Calculated properties

Formula  Case  Functional  Remark  Shortest bond length Rh-Rh [Å]  Longest bond length Rh-Rh [Å]  Bond length Rh-Cl (to the adsorbate) [Å]
bare Rh(111)  surface Rh atom (bonded to 9 Rh, and to Cl of the adsorbate; level with the adsorbate-free surface's top heavy atom; one of 6 alike) beside reacted MoOCl4 (split into Cl2MoO (on Rh) and 2 × Cl (on Rh)), coverage 1.01 per nm²  r²SCAN+rVV10  other products may be lower  2.63  2.74  2.44